Calculations on monoclinic FePd4CoPt3 [Cm, monoclinic] with MACE-MPA-0 (machine-learned potential) yield a volume of 15 Å³ per atom.